At the SCAN level, NiIrZnSi in F-43m, cubic (under an applied pressure of 6 GPa) shows a calculated energy band gap of 0.00 eV.
According to HSE06, ordered CuIn0.5Al0.5O2 in P-3m1, trigonal has a calculated energy band gap of 1.93 eV.